## Bi$_2$PtO$_2$Br$_4$ (space group P2$_1$/m)
r2SCAN+rVV10 results
volume: 22.9 Å^3/atom

## Tm$_6$In$_2$B (space group Fm$\bar{3}$m)
PBEsol results
remark: 4f moments left out
magnetic moment per atom: 0.00 μ_B/atom